{"compound": "InAlO3", "space_group": "Pnma", "system": "start: r²SCAN", "method": "GW (G₀W₀@r2SCAN)", "calculated band gap [eV]": 5.28}
{"compound": "KBiO3", "space_group": "P-3c1", "method": "HSE06 hybrid DFT", "volume [Å³/atom]": 17.1}
{"compound": "SrCa2Al6C6", "space_group": "P-31m", "system": "(2-1-11) face", "method": "PET-MAD, on structures that it relaxed and DFT didn't", "remark": "on (2−1−11), O next to Ca and Sr, H to C, Ca and Sr", "barrier to splitting adsorbed H2O by a learned potential, which relaxed the structures [eV]": 0.01, "transition-state energy for splitting H2O by a learned potential, which relaxed the structures [eV]": -0.88}
{"compound": "MgCdGe2AsP3", "space_group": "P1", "method": "DD-r2SCANH with spin-orbit coupling", "calculated band gap [eV]": 2.05}
{"compound": "ScTiGa4", "space_group": "I-4m2", "system": "(116) surface", "method": "r2SCAN meta-GGA", "surface energy [J/m2]": 1.22}
{"compound": "AgMo3O10", "space_group": "P-4m2", "method": "r2SCAN+U", "volume [Å³/atom]": 19.4}
{"compound": "Sr7Al4O12Te", "space_group": "P4/mmm", "method": "r2SCAN meta-GGA", "bulk modulus [GPa]": 113}
{"compound": "SiCl2", "space_group": "Cmcm", "system": "(510) face", "method": "r2SCAN+rVV10", "surface energy [J/m2]": 0.07}
{"compound": "Ag4ZrSnS6", "space_group": "P3", "method": "r2SCAN meta-GGA", "net moment [μB/atom]": 0.00}
{"compound": "SrMgSi2S6", "space_group": "I4/mcm", "method": "r2SCAN+rVV10", "net moment [μB/atom]": 0.00}
{"compound": "Y4WN4", "space_group": "P4/nmm", "method": "r2SCAN meta-GGA", "bulk modulus [GPa]": 181}
{"compound": "Mg4Co7Ge", "space_group": "Amm2", "system": "(100) face", "method": "r2SCAN meta-GGA", "surface energy [J/m2]": 1.65}